DFT results

| compound | space group | system | theory | remark | result |
|---|---|---|---|---|---|
| InEt3 adsorbed on amorphous InGaZnO4 with 6.9 OH per nm² | - | undissociated, 0.86 molecules/nm² | r2SCAN+rVV10 | not checked against measurements; one small patch, and a learned potential made the glass; the surface is metastable, as it has a lower form | adsorption energy (negative if bound) -1.56 eV |
| hydrogen-containing amorphous carbon (36 at.% H, cell formula C96H54) | - | reaction C=C + HF → C(F)-CH of one molecule with one C=C bond, at one 1.34 Å bond picked for a low transition state, with the attacked C bonded to 3 C, and the double bond's other C to 1 H and 2 C at angles of 116° and 128° to the bond | r2SCAN+rVV10 | this method missed its lab check on reaction energies; the glass is a bond-switching model | reaction energy (from the free gas and the empty glass, negative if favourable) -0.85 eV |
| N-for-O substitution in amorphous Ga-Zn oxide with 2 Ga to every 1 Zn | - | O site, first coordination shell in the undefected structure: 3 Ga at 1.89, 1.93, 1.96 Å | HSE06 (relaxed in HSE06) | a learned potential made the glass; not checked against measurements, and a related check on crystals missed; one site in one model; includes a lasting rearrangement of the glass | transition level below conduction band (+1/0) 1.27 eV; transition level below conduction band (0/-1) 1.72 eV; transition level above valence band (+1/-1) 1.29 eV; transition level above valence band (+1/0) 1.51 eV; transition level above valence band (0/-1) 1.07 eV |
| corundum (Al2O3) | - | C_O center, -1 charge state with 1 unpaired e⁻ | hybrid DFT (HSE06) | - | on-site force constant of C (softest direction) 13.8 eV/Å²; on-site force constant of C (intermediate direction) 27.7 eV/Å²; on-site force constant of C (stiffest direction) 35.5 eV/Å² |
| the gas-phase reaction SiCl3(NC4H8) → SiCl3 + NC4H8 | - | NC4H8: pyrrolidino | a collision-limit estimate on r2SCAN-D4//PBE0-D3(BJ) | not checked against measurements | log10 of an upper bound on the high-pressure rate constant in s⁻¹ (200 °C) -20.7; log10 of an upper bound on the high-pressure rate constant in s⁻¹ (300 °C) -13.6; log10 of an upper bound on the high-pressure rate constant in s⁻¹ (400 °C) -8.7 |
| c-Si | - | Re_i center, N↑ − N↓ equivalent to 1 μB at q = 0 and 2 μB at q = -1 | HISS | the spin is unsure | mass-weighted displacement ΔQ between the charge states (0/-1) 0.45 amu^½ Å; largest displacement of an atom between the charge states (0/-1) 0.02 Å |
| CCHC* on O-precovered Rh(111), 13.9 O nm⁻² | - | lateral cell area: 1.01 nm² | RPBE//rev-vdW-DF2 | the same calculation in rev-vdW-DF2 missed its lab check on clean surfaces; the surface itself rearranges; the layer rearranges into a higher form than its reference, and a lower one may exist; an adsorbed state may be short-lived | formation energy (against CH4(g) and H2(g)) 8.73 eV; change in adsorption energy from the clean surface (positive if weaker) 3.83 eV |
| amorphous In-Ga-Zn-O (In:Ga:Zn = 2:1:1) | - | O vacancy (charge +1; the missing O was bonded to 3 In and 1 Ga; nearest metals In at 1.9 Å, In at 2.0 Å, Ga at 2.4 Å, In at 2.8 Å and Zn at 3.3 Å) | hybrid DFT (HSE06) | not checked against measurements; a learned potential made the glass; it may ionize in a larger cell | energy relative to the mean of the two neighbouring charge states (positive if this form is never stable) 0.79 eV |
| Ga3 Pd1 Sr1 | Cmcm, #63 | r²SCAN meta-GGA geometry, axes labelled b, a, c from longest to shortest | r2SCAN + SOC + Boltzmann transport with a constant mean free path | not checked against measurements | transverse orbital magnetoresistance Δρ/ρ (averaged over three axes, with field times mean free path at 100 T nm) 3.0 %; transverse orbital magnetoresistance Δρ/ρ (averaged over three axes, with field times mean free path at 1000 T nm) 56 %; longitudinal orbital magnetoresistance Δρ/ρ (averaged over three axes, with field times mean free path at 100 T nm) 1.3 %; longitudinal orbital magnetoresistance Δρ/ρ (averaged over three axes, with field times mean free path at 1000 T nm) 23 % |
| 4H-SiC | P6_3mc, #186 | B_C center, 4H structure, k site of the C sublattice, defect charge -1, 1e20 defects per cm³, phonon-carrier scattering excluded, isotropic average | HSE06 (partly with r2SCAN force constants) + T-matrix and Boltzmann transport | the same calculation in r2SCAN missed its lab check on dopants that give free carriers; the defect's scattering is probably a little low; the change in the bonds probably reaches beyond the atoms calculated | lattice thermal conductivity at 300 K (with only the defect's force-constant change) 430 W/(m K) |
| cleavage of the Si–N bond of the silicon nitride cluster model Si(NH2)2(OH)-NH2 by H3PO4 in aqueous solution | - | plus 3 explicit H2O, etchant conc. 1 M, proceeding associatively | ωB97M-V/SMD//B3LYP-D4 | this method missed its lab check; ωB97M-V's Si-N barriers are far below those from measured etch rates | Gibbs energy barrier at 25 °C (largest rise from the reactants or any minimum reached first) 42.3 kJ/mol; log10 of the Eyring rate per bond in s⁻¹ (25 °C, 1 mol/L of etchant) 5.4 |
| electron-impact dissociative attachment of NiOCl gas forming NiO and Cl⁻ | - | - | r2SCAN-D4//ωB97X-D3(BJ) | not checked against measurements | thermochemical threshold energy at 0 K 0.20 eV |
| bare GaAs(110) surface | - | Cl atom (bonded to Ga of the surface) of reacted SiCl4 (split into Cl3Si (on As) and Cl (on Ga)), adsorbed at a surface density of 0.74 × 10¹⁴ per cm² | PBEsol ΔSCF on r2SCAN+rVV10 geometries | its lab check passed, but had no case like this; other products may be lower | core-level Cl 2p3/2 binding energy (from the vacuum level of the adsorbate-free surface, calibrated to one measured line) 202.90 eV |
| N1 V2 | P-31m, #162 | tungsten diffusion by exchange with a vacancy, substituting for V, as a complex with a vacant V site | optB86b-vdW on r2SCAN geometries | not checked against measurements; a lower path may be missing; activation energies built on it missed their lab check | migration barrier (in all three dimensions) 3.28 eV; top of the highest hop in which the guest moves (above the lowest guest-vacancy pair) 2.92 eV |
| reaction Ru(cymene)(tmm)* + O* → Ru(tmm)* + cyclo[C(CH(CH3)2)CH(O)CHC(CH3)CHCH]* on Ru(0001) | - | cymene: p-cymene, tmm: trimethylenemethane | harmonic transition-state theory on rev-vdW-DF2 | this method missed its lab check on barriers; the path may rise further; only an estimate, as no saddle converged | log10 of the forward rate constant in s⁻¹ (200 °C, per site at unit coverages) -12.6; log10 of the forward rate constant in s⁻¹ (300 °C, per site at unit coverages) -7.9; log10 of the forward rate constant in s⁻¹ (400 °C, per site at unit coverages) -4.6; log10 of the backward rate constant in s⁻¹ (300 °C, per site at unit coverages) -20.8 |
| amorphous LuSi (a-LuSi) | - | rapidly cooled from the liquid state | DFT-PBEsol | a learned potential made the glass | shortest distance from Lu to the nearest Lu 3.04 Å; shortest distance from Lu to the nearest Si 2.57 Å; shortest distance from Si to the nearest Si 2.22 Å |
| gas-phase reaction AsMe2(SMe) → AsMe2 + SMe | - | - | PBE0-D3(BJ) | not checked against measurements | bond dissociation enthalpy at 298 K 252.1 kJ/mol; reaction entropy at 298 K and 1 bar 155 J/(mol K) |
| clean W(110) | - | reaction [C4H7O]* + Hf(NMe2)4 → NMe2* + [C4H7O]Hf(NMe2)3* (Hf(NMe2)4 = tetrakis(dimethylamido)hafnium) at a full inhibitor layer of butanal (bound by butanal → C4H7O* + ½ H2; 4.0 per nm²), slab cell with a surface area of 1.48 nm² | optB88-vdW//r2SCAN+rVV10 | not checked against measurements; from a constrained structure, not a true saddle | transition-state energy (relative to the separated reactants) 3.26 eV; activation barrier (from the adsorbed state) 4.17 eV |
| an isolated pair of neutral Sb and Hf atoms | - | lowest electronic state found, classical scattering by the repulsive part of the potential, by centre-of-mass energy | scalar-relativistic PBE0 | not checked against measurements | momentum-transfer cross section (at 100 eV) 5.63 Å²; momentum-transfer cross section (at 300 eV) 3.60 Å²; momentum-transfer cross section (at 1000 eV) 2.05 Å²; momentum-transfer cross section (at 3000 eV) 1.15 Å² |
| Si-C bond-breaking step in wet etching of low-k SiCOH (modeled by the SiF3-CH3 cluster) by aqueous HF2⁻ | - | no further explicit waters, etchant at 1 mol/L, associative path | PBE0-D3(BJ)/SMD//B3LYP-D4 | this method missed its lab check; the change with temperature is unreliable; with so few waters the separated reactants lie too high, so the etchant seems too reactive | log10 of the Eyring rate per bond in s⁻¹ (80 °C, 1 mol/L of etchant) -4.5 |
| free pair of neutral carbon and bismuth atoms | - | lowest state found, positive when the dipole vector (− to +) points toward Bi | scalar-relativistic r2SCAN | - | dipole moment (0.2 Å apart) 1.05 D; dipole moment (0.25 Å apart) 1.38 D; dipole moment (0.3 Å apart) 1.34 D; dipole moment (0.35 Å apart) 2.41 D; dipole moment (0.4 Å apart) 3.25 D; dipole moment (0.45 Å apart) 3.42 D |
| a free-standing (100) film of 6 cation layers cut from polar orthorhombic (Pca21) HfO2 | - | polar axis c, with 2 HF taken up on each face per 25 Å² cell | LDA on r2SCAN+rVV10 geometries | not checked against measurements | surface energy (mean of both faces, relative to the crystal and free HF at 0 K) -1.08 J/m²; energy relative to the bulk monoclinic (P21/c) phase and free HF at 0 K -234.3 meV per cation; energy of the crystal that it was cut from relative to the bulk monoclinic (P21/c) phase 48.6 meV per cation; energy change from the bare film (per HF taken up, negative if favorable) -2.356 eV |
| Br in place of one Ta atom 4.0 Å below the Al-terminated Al3Ta(110) surface | - | Br relaxes off the site | BEEF-vdW on rescaled rev-vdW-DF2 geometries | the same calculation in rev-vdW-DF2 missed its lab check on pure metals | substitution energy (Br taken from gaseous HBr minus ½ H2, Ta returned to solid Ta) 3.60 eV |
| the reaction Co(iPr-dad)* → Co(CH3CH(CH3)NCHCNCH(CH3)CH3)* + H* on Si-terminated CoSi2(111) | - | iPr-dad: 1,4-diisopropyl-1,4-diazabutadiene | harmonic transition-state theory on rev-vdW-DF2 | this method missed its lab check on barriers; the barrier may be too low, as DFT didn't follow the whole path | log10 of the forward rate constant in s⁻¹ (200 °C) 4.3; log10 of the forward rate constant in s⁻¹ (300 °C) 5.9; log10 of the forward rate constant in s⁻¹ (400 °C) 7.0; log10 of the backward rate constant in s⁻¹ (300 °C, per site at unit coverages) 1.9 |